RbTi2Cl8 in P-1; r2SCAN+U+rVV10; electrons per atom (filled shells, Rb 4p): 6.0; band centre from the Fermi level (filled shells, Rb 4p): -11.36 eV; electrons per atom (filled shells, Ti 3d): 2.4; electrons per atom (filled shells, Cl 3p): 5.4; band centre from the Fermi level (filled shells, Cl 3p): -4.09 eV
IrPt2Zn6 in C2/m; r2SCAN; plasma frequency: 5.97 eV; rms Fermi velocity: 9.13 ×10⁵ m/s; resistivity times mean free path: 12.8 ×10⁻¹⁶ Ω m²; lowest plasma frequency: 4.89 eV; highest plasma frequency: 7.15 eV; resistivity times mean free path along best axis: 9.14 ×10⁻¹⁶ Ω m²
C20H16N4O16Pr2 in P-1; r2SCAN+rVV10; elastic constant (C11): 80.8 GPa; elastic constant (C12): 31.6 GPa; elastic constant (C13): 34.3 GPa; elastic constant (C22): 40.7 GPa; elastic constant (C23): 30.8 GPa; elastic constant (C33): 77.7 GPa
La2Pt4P3 in I-4m2; r2SCAN; mean interband ε2 from 800 to 2500 nm: 18
MgAl7 in Fm-3m; r2SCAN; absorption of a small sphere in water (400 to 700 nm): 3.2 μm²/μm³; absorption of a small sphere in water (700 to 1350 nm): 1.2 μm²/μm³
ScHfNi2Sn2 in P3m1; r2SCAN; wavelength (dip in reflectance): 390 nm; reflectance (dip in reflectance): 42 %
Mn5Ge3Br16 in Cm; r2SCAN+U+rVV10; band centre from the valence band top (filled shells, Br 4p): -2.51 eV
La2Au4GaAl3 in P-4m2; r2SCAN; interband ε2 (0.5 eV): 56; interband ε2 (0.75 eV): 33; interband ε2 (1 eV): 32; interband ε2 (1.25 eV): 26; interband ε2 (1.5 eV): 18; interband ε2 (2 eV): 15